Computed values

When the Y_Hf–Nb_Hf complex in monoclinic HfO2 is calculated with HSE06, the E_b (energy released on pairing) for Fermi energy at mid-gap is 0.34 eV, the E_b (energy released on pairing) for Fermi energy at the conduction band edge is -0.17 eV and the E_b (energy released on pairing) for neutral defects is 3.63 eV.